First-principles data

MgLa2FeSe6 [R-3, No. 148] / GGA-PBEsol / density: 6.143 g/cm³ / mean distance to the nearest neighbour: 2.540 Å / lattice constant a: 7.265 Å / lattice constant c: 14.76 Å / mean distance from the Se site to its 2 nearest neighbours: 2.524 Å
CaPd6Bi [Cmmm, No. 65] / SevenNet-l3i5 (machine-learned potential) / volume: 17.7 Å³/atom
Fe3Rh5 [P4/mmm] / PET-OMat-S (machine-learned potential) / elastic constant C44: 186.5 GPa / Poisson's ratio (Hill average): -0.057 / longitudinal speed of sound in a polycrystal: 4.864 km/s / transverse speed of sound in a polycrystal: 3.531 km/s / elastic Debye temperature: 485.1 K
TaPd2Ni [I4/mmm] / HISS / volume: 14.0 Å³/atom